Calculated properties

Calculations on an O atom (bonded to 2 Si at 1.61 to 1.64 Å with an angle of 148°; 2.6 Å from the defect's centre; 0.4 Å into the amorphous SiO2 from the interface) at interstitial H (charge +1; 0.2 Å into the Si from the interface) in a stack of Si(001)–SiO$_{2}$ interface model 2 with HSE06 (remark: one small model of the interface; includes a wider rearrangement of the stack; atoms move off their sites) yield a ground-state intrinsic atomic orbital charge q$_{IAO}$ of O of -0.88 e.